Computed values

1. IrNiGe$_2$ (space group Pmn2$_1$): PBE E$_f$ -0.34 eV/atom
2. ZrSnSe$_4$ (space group P2/m): LDA (remark: doubtful: it includes the strain energy of another functional's geometry) E$_f$ -0.77 eV/atom
3. Sc3TiN4 (space group Pm-3m): PBE E$_f$ -1.86 eV/atom
4. ferroelectric LiTaO$_3$ (space group R3c): WC (remark: doubtful: it includes the strain energy of another functional's geometry) E$_f$ -2.87 eV/atom [measured: formation enthalpy = -1419.2 kJ/mol (hexagonal, 298 K)]
5. YIn2Cu3O6 (space group C2/m): SevenNet-0+D3(BJ) (machine-learned potential) E$_f$ -1.56 eV/atom
6. BaPb$_2$Zr$_2$TiO$_9$ (space group P3m1): MACE-MPA-0+D3(BJ) (machine-learned potential) E$_f$ -2.86 eV/atom
7. spinel CdAl$_2$S$_4$: PBE E$_f$ -0.97 eV/atom
8. ordered AlP$_{0.5}$As$_{0.5}$ (space group P3m1): r2SCAN+D3(BJ) (remark: doubtful: it includes the strain energy of another functional's geometry) E$_f$ -0.64 eV/atom